DFT results

compound; symmetry; system; theory; remark; result
SrPd2ZnAl; No. 119; -; r2SCAN meta-GGA; -; density of states within about 0.2 eV of the Fermi level 0.409 states/eV per atom
Zr2Co12Si7; P-6; -; r2SCAN meta-GGA; doubtful: the cells may be in different spin or electronic states, so their differences needn't come from the stated change; "lattice constant a 8.968 Å; lattice constant c 3.556 Å"
Cs2MgZnTl2F8; No. 38; -; DFT (PBEsol); -; volume 17.7 Å³/atom
Ag2TeCl6; R-3; -; rev-vdW-DF2; -; mean electron mass 1.20 m_e
BaMgGa; No. 129; point defect Cd_Ga, 1 out of 8; r2SCAN meta-GGA; -; density of states within about 0.4 eV of the Fermi level 0.670 states/eV per atom
IrRh2Zn; No. 139; (1 0 0) surface, 5.7 Å thin film; DFT-LDA; -; density of states within about 0.2 eV of the Fermi level 1.504 states/eV per atom
Ba2Sc2Sb2P; No. 139; (1 0 0) surface, 7.4 Å thin film; r2SCAN meta-GGA; -; work function 2.90 eV
La2NiAg; No. 11; point defect Ag_La^0 (next to 3 Ag and 4 Ni), 32-atom simulation cell; r2SCAN meta-GGA; -; density of states within about 0.4 eV of the Fermi level 0.806 states/eV per atom
BaCoO3; Cmcm; (010) surface, 9.6 Å film; r²SCAN+rVV10; -; largest spin moment on one atom 2.015 μB
CaNi2SiAs; I4mm; neutral Ni vacancy, 25-atom cell, from the pure elements; DFT (PBEsol); -; defect formation energy 1.20 eV
hafnium disilicide (HfSi2); No. 15; point defect Gd_Hf, 1 out of 10; HSE06 hybrid DFT; -; "density of states within about 0.4 eV of the Fermi level 0.182 states/eV per atom; spin polarisation near the Fermi level -0.48 %; net spin moment of the cell 7.041 μB; largest spin moment on one atom 7.078 μB"
famatinite Cu3SbS4; I-42m; -; rMS-RPBEl; -; density of states within about 0.4 eV of the Fermi level 0.251 states/eV per atom
RhPt; No. 129; (1 0 0) surface, 10.9 Å thin film; r²SCAN+SOC; -; density of states within about 0.2 eV of the Fermi level 1.616 states/eV per atom
Ta7NbC4; No. 156; point defect V_Ta^0 (site 7 of 7), 48 atoms per supercell, pure elements as reference; r2SCAN meta-GGA; -; defect formation energy 5.29 eV
BaMgF4; Cmc21; (010) surface, 21.9 Å film; r2SCAN meta-GGA; -; electron affinity 0.89 eV
YPdGa2Al4; No. 123; point defect Al_Y^0, 32 atoms per supercell, pure elements as reference; HSE06 hybrid DFT; doubtful: it includes the strain energy of another functional's geometry; defect formation energy 3.77 eV
Ca2Cu3ZnGa4; No. 115; point defect Sn_Ga (site 3 of 3), 1 out of 16; r2SCAN meta-GGA; -; change in volume per atom 1.291 %
elpasolite cesium sodium lanthanum chloride; -; -; HSE06 hybrid DFT; -; "calculated widest gap near the Fermi level 6.606 eV; calculated gap between filled and empty levels 6.606 eV"
CuZrP2; P4/nmm; (100) surface, 7.1 Å film; r2SCAN meta-GGA; -; surface energy 1.45 J/m2
Ca3Pt2In3; No. 189; -; DFT (PBEsol); -; calculated band gap 0.00 eV
Cs2PdS2; No. 36; -; PET-MAD-S 1.6 (machine-learned potential); -; volume 30.2 Å³/atom
CsMgTlTe2; No. 12; -; PET-OMAD-S (machine-learned potential); -; bulk modulus 13 GPa
Pt5Ag3; No. 38; -; HISS; -; density of states within about 0.4 eV of the Fermi level 0.497 states/eV per atom
TiCoSi; No. 189; -; DFT-LDA; -; density of states within about 0.4 eV of the Fermi level 0.739 states/eV per atom